First-principles data

We ran DFT (r2SCAN) on Fe₉Ge in C2/m and found that its average Bader charge of Fe is 0.05 e and its average Bader charge of Ge is -0.41 e.
When CuPdRhS₄ in Imma is calculated with DFT (r2SCAN), the average Bader charge of Cu is 0.61 e, the average Bader charge of Pd is 0.60 e, the average Bader charge of Rh is 0.65 e and the average Bader charge of S is -0.46 e.
When V₃Co₂Pt₂ in Cmmm is calculated with DFT (r2SCAN), the average Bader charge of V is 1.12 e, the average Bader charge of Co is -0.46 e and the average Bader charge of Pt is -1.22 e.
We ran DFT (r2SCAN) on Th₂Au₃Ga in Pmm2 and found that its average Bader charge of Th is 1.82 e, its average Bader charge of Au is -1.13 e and its average Bader charge of Ga is -0.25 e.
When Ti₄Pt₃Cu₄ in Immm is calculated with DFT (r2SCAN), the average Bader charge of Ti is 1.40 e, the average Bader charge of Pt is -1.40 e and the average Bader charge of Cu is -0.35 e.
We ran DFT (r2SCAN) on La₃IrSn₂ in Pnma and found that its average Bader charge of La is 1.38 e, its average Bader charge of Ir is -1.65 e and its average Bader charge of Sn is -1.24 e.
When C₄₀H₃₂N₂O₂ in C2 is calculated with r2SCAN+rVV10, the average Bader charge of C is 0.05 e, the average Bader charge of H is 0.09 e, the average Bader charge of O is -1.24 e and the average Bader charge of N is -1.33 e.
We ran DFT (r2SCAN) on Gd(HF)(BF₄)₂F in P2₁/m and found that its average Bader charge of Gd is 2.45 e, its average Bader charge of B is 2.53 e, its average Bader charge of H is 0.77 e and its average Bader charge of F is -0.83 e.
When C₁₇H₁₈OS₂ in Iba2 is calculated with r2SCAN+rVV10, the average Bader charge of C is 0.01 e, the average Bader charge of H is 0.05 e, the average Bader charge of O is -1.21 e and the average Bader charge of S is 0.03 e.
We ran DFT (r2SCAN) on Rb2IrH7 in C2/c and found that its average Bader charge of Rb is 0.84 e, its average Bader charge of Ir is 0.29 e and its average Bader charge of H is -0.28 e.
We ran r2SCAN+rVV10 on Rb₂CaThTe₄ in P2/m and found that its average Bader charge of Rb is 0.78 e, its average Bader charge of Ca is 1.48 e, its average Bader charge of Th is 2.09 e and its average Bader charge of Te is -1.28 e.
When LaY3Sc4O12 in Pm is calculated with DFT (r2SCAN), the average Bader charge of La is 2.11 e, the average Bader charge of Y is 2.22 e, the average Bader charge of Sc is 2.07 e and the average Bader charge of O is -1.42 e.
We ran r2SCAN+rVV10 on Cs₃Y₂ScS₆ in C2/m and found that its average Bader charge of Cs is 0.78 e, its average Bader charge of Y is 2.04 e, its average Bader charge of Sc is 1.91 e and its average Bader charge of S is -1.39 e.
We ran r2SCAN+rVV10 on KMgAlSb2 in C2/m and found that its average Bader charge of K is 0.80 e, its average Bader charge of Mg is 1.56 e, its average Bader charge of Al is 1.62 e and its average Bader charge of Sb is -1.99 e.
We ran DFT (r2SCAN) on C40 niobium disilicide in P6₄22 and found that its average Bader charge of Nb is 0.90 e and its average Bader charge of Si is -0.45 e.
We ran DFT (r2SCAN) on HfZrTiRh in Imm2 and found that its average Bader charge of Hf is 0.86 e, its average Bader charge of Zr is 0.64 e, its average Bader charge of Ti is 0.63 e and its average Bader charge of Rh is -2.13 e.
We ran r2SCAN+rVV10 on In15GaBi4 in P4/mmm and found that its average Bader charge of In is 0.09 e, its average Bader charge of Ga is -0.10 e and its average Bader charge of Bi is -0.30 e.
When YAg₅Se₄ in Immm is calculated with DFT (r2SCAN), the average Bader charge of Ag is 0.33 e, the average Bader charge of Y is 1.98 e and the average Bader charge of Se is -0.91 e.
When Pd₅Si in Cm is calculated with DFT (r2SCAN), the average Bader charge of Pd is -0.21 e and the average Bader charge of Si is 1.04 e.
We ran DFT (r2SCAN) on LaIn₃S₆ in P2₁/m and found that its average Bader charge of La is 1.91 e, its average Bader charge of In is 1.45 e and its average Bader charge of S is -1.04 e.
We ran r2SCAN+rVV10 on SrBiSb₂ in P4/mmm and found that its average Bader charge of Sr is 1.35 e, its average Bader charge of Bi is -0.16 e and its average Bader charge of Sb is -0.60 e.
When Ca₂Mn₁₂P₇ in P6̄ is calculated with DFT (r2SCAN), the average Bader charge of Ca is 1.36 e, the average Bader charge of Mn is 0.61 e and the average Bader charge of P is -1.43 e.
When EuAl₂Cl₈ in P2/c is calculated with r2SCAN+rVV10, the average Bader charge of Eu is 1.61 e, the average Bader charge of Al is 2.46 e and the average Bader charge of Cl is -0.82 e.
We ran DFT (r2SCAN) on DyPt₂Si in Pnma and found that its average Bader charge of Dy is 1.72 e, its average Bader charge of Pt is -1.20 e and its average Bader charge of Si is 0.67 e.
We ran DFT (r2SCAN) on YPd₂Zn in Pmmn and found that its average Bader charge of Y is 1.73 e, its average Bader charge of Pd is -0.89 e and its average Bader charge of Zn is 0.04 e.
We ran DFT (r2SCAN) on MoRu₃ in Pmmn and found that its average Bader charge of Mo is 0.82 e and its average Bader charge of Ru is -0.27 e.
We ran DFT (r2SCAN) on Sc₆GeSi₂Se₃ in C2/m and found that its average Bader charge of Sc is 1.62 e, its average Bader charge of Ge is -1.82 e, its average Bader charge of Si is -1.85 e and its average Bader charge of Se is -1.40 e.
We ran DFT (r2SCAN) on CaRhIrAs2 in I-4m2 and found that its average Bader charge of Ca is 1.45 e, its average Bader charge of Rh is -0.26 e, its average Bader charge of Ir is -0.58 e and its average Bader charge of As is -0.30 e.
We ran DFT (r2SCAN) on Sc₄GeC₂Bi in P6̄m2 and found that its average Bader charge of Sc is 1.66 e, its average Bader charge of Ge is -1.25 e, its average Bader charge of C is -2.24 e and its average Bader charge of Bi is -0.90 e.
We ran r2SCAN+rVV10 on C₁₄H₁₆AlNS₂ in P1̄ and found that its average Bader charge of N is -1.43 e, its average Bader charge of H is 0.03 e, its average Bader charge of Al is 2.39 e, its average Bader charge of C is -0.14 e and its average Bader charge of S is 0.31 e.
When La₄Co₂Cu in Cmcm is calculated with DFT (r2SCAN), the average Bader charge of La is 1.00 e, the average Bader charge of Co is -1.38 e and the average Bader charge of Cu is -1.24 e.
We ran DFT (r2SCAN) on Sc₃ZnAl₂ in P4/mmm and found that its average Bader charge of Sc is 1.34 e, its average Bader charge of Zn is -1.34 e and its average Bader charge of Al is -1.34 e.